Computed values

Formula, Symmetry, System, Functional, Remark, Result
SrTiF₅, "C2/c, monoclinic", at a pressure of 3 GPa, DFT (r2SCAN), -, average volume per atom 14.7 Å^3/atom
GaAl2B2As5, R3m, -, TPSS, doubtful: it includes the strain energy of another functional's geometry, ΔH_f -0.07 eV per atom
HfZr2CN2, Immm, -, PET-OMat-S (machine-learned potential), -, G_VRH 149.3 GPa; VRH-averaged elastic modulus E 369.4 GPa; ν_VRH 0.237; v_L (polycrystal) 6.927 km/s; polycrystalline transverse sound velocity 4.067 km/s; Debye temperature (elastic) 581.6 K
VPtGe, "P2₁/m, monoclinic", -, hybrid DFT (HSE06), without LO-TO splitting, top zone-centre optical mode 337 cm⁻¹